Simulation summary

Cl6CuNa2Sn (R3, rhombohedral) by vdW-DF2 => electronic density of states near the Fermi level (within about 0.2 eV) 0.309 states/eV per atom
HfN4NbZr2 (P3m1, trigonal) by GGA-PBEsol => electronic density of states near the Fermi level (within about 0.2 eV) 0.363 states/eV per atom, modulus of rigidity (Hill average) 161.2 GPa, modulus of elasticity (Hill average) 406.8 GPa, C11 522.3 GPa, C12 157.3 GPa, C13 162.2 GPa
SrCuSn (P4/nmm) by r²SCAN => electronic density of states near the Fermi level (within about 0.2 eV) 0.492 states/eV per atom, free-carrier plasma energy averaged over all directions 3.927 eV, ωp (basal plane) 4.707 eV, ħω_p,c 1.393 eV, bulk resistivity × MFP, directional mean 18.97 10⁻¹⁶ Ω m², basal-plane ρλ 13.24 10⁻¹⁶ Ω m²
O2Pb (C2/m, monoclinic), +3% uniaxial strain along [010], other dimensions held by GGA-PBEsol => electronic density of states near the Fermi level (within about 0.2 eV) 0.196 states/eV per atom, ΔE vs. the undeformed cell 8.328 meV atom⁻¹, axial stress under uniaxial loading (tensile positive) 5.795 GPa
CoFe2Pt3 (C2/m, monoclinic) by LDA => electronic density of states near the Fermi level (within about 0.2 eV) 0.984 states/eV per atom, spin polarization P close to the Fermi level -54.96 %, highest spin magnetic moment among all atomic sites 2.941 μ_B
TaTe2 (R3m) by r2SCAN+rVV10 => electronic density of states near the Fermi level (within about 0.2 eV) 0.850 states/eV per atom, average electron speed at the Fermi level 2.769 10⁵ m/s
GaAs (I4mm) by GGA-PBEsol => electronic density of states near the Fermi level (within about 0.2 eV) 0.409 states/eV per atom, average electron speed at the Fermi level 8.583 10⁵ m/s, free-carrier plasma energy averaged over all directions 6.886 eV, ωp (basal plane) 8.031 eV, ħω_p,c 3.636 eV, bulk resistivity × MFP, directional mean 10.65 10⁻¹⁶ Ω m²
AgRh2Zn3 (P4/mmm, tetragonal) by r2SCAN+SOC => electronic density of states near the Fermi level (within about 0.2 eV) 0.233 states/eV per atom
N2Zr3 (R-3c, rhombohedral) by HSE12 => electronic density of states near the Fermi level (within about 0.2 eV) 0.295 states/eV per atom
Mo2V3 (R-3m, rhombohedral), -0.75% uniaxial strain along [0001] by r2SCAN+SOC => electronic density of states near the Fermi level (within about 0.2 eV) 0.863 states/eV per atom, ΔE vs. the undeformed cell 0.490 meV atom⁻¹, axial stress under uniaxial loading (tensile positive) -1.026 GPa
Cu2NbRu (P4/mmm, tetragonal) by r²SCAN => electronic density of states near the Fermi level (within about 0.2 eV) 0.710 states/eV per atom, average electron speed at the Fermi level 3.543 10⁵ m/s, free-carrier plasma energy averaged over all directions 4.973 eV, ωp (basal plane) 5.496 eV, ħω_p,c 3.712 eV, bulk resistivity × MFP, directional mean 9.081 10⁻¹⁶ Ω m²
ScSbSe (I4/mmm) by GGA-PBEsol (remark: doubtful: the k-mesh, or the interpolation on it, may be too coarse) => electronic density of states near the Fermi level (within about 0.2 eV) 0.086 states/eV per atom
Au4MnTi (C2/m, monoclinic) by LDA => electronic density of states near the Fermi level (within about 0.2 eV) 0.557 states/eV per atom, spin polarization P close to the Fermi level 26.02 %, highest spin magnetic moment among all atomic sites 3.803 μ_B
CaPbZn (P6_3mc, hexagonal), at 0.5 GPa by PBEsol+D3(BJ) => electronic density of states near the Fermi level (within about 0.2 eV) 0.124 states/eV per atom
Bi2LaY (R-3m, rhombohedral), -1% biaxial strain in the (10-10) plane by HSE06 => electronic density of states near the Fermi level (within about 0.2 eV) 0.100 states/eV per atom, ΔE vs. the undeformed cell 2.087 meV atom⁻¹, mean in-plane normal stress in the tension-positive convention -0.982 GPa
CrB (Cmcm), +1.2% shear strain between [100] and [010] by WC => electronic density of states near the Fermi level (within about 0.2 eV) 0.673 states/eV per atom, average electron speed at the Fermi level 3.388 10⁵ m/s
AlPdTa (I4mm, tetragonal) by LDA => electronic density of states near the Fermi level (within about 0.2 eV) 0.339 states/eV per atom, average electron speed at the Fermi level 4.806 10⁵ m/s
NbRuIrCo (Pmmm), +1.6% biaxial strain in the (001) plane by vdW-DF-C09 => electronic density of states near the Fermi level (within about 0.2 eV) 0.840 states/eV per atom, average electron speed at the Fermi level 4.154 10⁵ m/s, ΔE vs. the undeformed cell 9.512 meV atom⁻¹, mean in-plane normal stress in the tension-positive convention 6.738 GPa
GeIn2O (R-3m, rhombohedral) by GGA-PBEsol (remark: doubtful) => electronic density of states near the Fermi level (within about 0.2 eV) 0.320 states/eV per atom
AlNbPd2 (P4/mmm, tetragonal), at 2 GPa by LDA => electronic density of states near the Fermi level (within about 0.2 eV) 0.589 states/eV per atom, average electron speed at the Fermi level 4.730 10⁵ m/s
PbMgBiH (P4/nmm), on the lattice of BaMgBiH by WC => electronic density of states near the Fermi level (within about 0.2 eV) 0.153 states/eV per atom
GaP (P6_3/mmc, hexagonal) by GGA-PBEsol => electronic density of states near the Fermi level (within about 0.2 eV) 0.365 states/eV per atom, average electron speed at the Fermi level 7.729 10⁵ m/s, energy relative to zinc blende 382.8 meV atom⁻¹
Sc2Cd (Cmcm) by r2SCAN+SOC => electronic density of states near the Fermi level (within about 0.2 eV) 1.089 states/eV per atom
As2In4NP (P3m1, trigonal), +1.5% biaxial strain in the (10-10) plane by r2SCAN+SOC => electronic density of states near the Fermi level (within about 0.2 eV) 0.083 states/eV per atom, ΔE vs. the undeformed cell 4.004 meV atom⁻¹, mean in-plane normal stress in the tension-positive convention 1.743 GPa